DFT-r2SCAN run on Cu2HfTeSeS (C2/m) finished: electron effective mass along the b axis = 0.39 m_e, conduction-band effective mass 3° off the bc-plane normal = 1.4 m_e, electron effective mass at 3° from the c axis = 2.6 m_e
r2SCAN+rVV10 run on C30H16CuN6O2 (P-1) finished: electron effective mass along a = 0.68 m_e, effective electron mass at 8° to the ab-plane normal = 4.2 m_e, electron effective mass m* along a direction tilted 15° from the reciprocal axis b* = 43 m_e
DFT-r2SCAN run on Ba3Zn2(BO3)3F (Pnma) finished: m_e* along c = 0.45 m_e, electron effective mass along a = 0.57 m_e, electron effective mass along the b axis = 0.59 m_e
DFT-r2SCAN run on Na2Ni2ZrS4 (P-1) finished: electron effective mass m_e* at 3° from a = 0.33 m_e, effective electron mass at 11° to the ab-plane normal = 0.51 m_e, electron effective mass m* along a direction tilted 11° from the reciprocal axis b* = 2.6 m_e
r2SCAN+rVV10 run on U(C2O4)2·2H2O (C2/c) finished: m_e* along c = 4.7 m_e, electron effective mass along the b axis = 6.5 m_e
DFT-r2SCAN run on Rb2Ag(CO3)2 (C2/m) finished: electron effective mass along the b axis = 0.20 m_e
DFT-r2SCAN run on Na2Sn(C2O4)2 (C2/c) finished: electron effective mass along the b axis = 2.3 m_e, m_e* along c = 4.8 m_e
DFT-r2SCAN run on zinc germanium phosphide (P-4m2) finished: effective mass of electrons in the (001) plane = 0.17 m_e, m_e* along c = 0.22 m_e
DFT-r2SCAN run on strontium metaphosphate (C2/c) finished: m_e* along c = 0.49 m_e, electron effective mass along the b axis = 0.51 m_e, electron effective mass perpendicular to the bc plane = 0.55 m_e
r2SCAN+rVV10 run on K3UPu2S6 (C2/m) finished: electron effective mass along a = 3.0 m_e, electron effective mass along the b axis = 6.8 m_e
r2SCAN+rVV10 run on NaLi2AsSe4 (I-42m) finished: effective mass of electrons in the (001) plane = 0.55 m_e, m_e* along c = 0.46 m_e
r2SCAN+U run on Sr2Mn3O8 (C2/m) finished: electron effective mass at 4° from the c axis = 2.0 m_e, electron effective mass along the b axis = 7.2 m_e, conduction-band effective mass 4° off the bc-plane normal = 8.0 m_e
r2SCAN+rVV10 run on Ba2MnAlS5 (Cmc21) finished: electron effective mass along the b axis = 0.71 m_e, electron effective mass along a = 8.3 m_e
r2SCAN+rVV10 run on As2S3O12 (P21/c) finished: electron effective mass along the b axis = 1.3 m_e, electron effective mass m_e* at 23° from a = 2.8 m_e, electron effective mass along an axis tilted 3 degrees from [10−1] = 6.5 m_e
r2SCAN+rVV10 run on C12H19N3O5 (C2) finished: electron effective mass m_e* at 4° from a = 23 m_e, electron effective mass along the b axis = 41 m_e
r2SCAN+rVV10 run on CsKHfSe3 (C2/c) finished: electron effective mass along an axis tilted 10 degrees from [10−1] = 0.92 m_e, electron effective mass along an axis tilted 6 degrees from [101] = 2.3 m_e, electron effective mass along the b axis = 2.5 m_e